Computed values

Crystal  System  Method  Remark  Adsorption energy difference from the bare surface (positive if weaker) [eV]
NH2NH adsorbed on Ru(10-15) precovered with 2.4 Me-amd per nm²  1.69 nm² cell, Me-amd: N,N'-dimethylacetamidinate  optB88-vdW//rev-vdW-DF2  the same calculation in rev-vdW-DF2 missed its lab check on clean surfaces; the clean surface was searched harder than the layer; the clean surface's cell may differ in width  0.88